| crystal | space group | method | result |
|---|---|---|---|
| Al1 Au1 Hf1 Ni1 | P-3m1, No. 164 | r²SCAN | Hf 5d PDOS at E_F (states/eV/Hf atom) 0.74; Ni 3d PDOS at E_F (states/eV/Ni atom) 0.37; Au 5d PDOS at E_F (states/eV/Au atom) 0.15; Al 3p PDOS at E_F (states/eV/Al atom) 0.31 |
| Hf1 Mg1 S4 Sc1 | Imma, No. 74 | r²SCAN | Sc 3d PDOS at E_F (states/eV/Sc atom) 0.79; Hf 5d PDOS at E_F (states/eV/Hf atom) 1.24; S 3p PDOS at E_F (states/eV/S atom) 0.068 |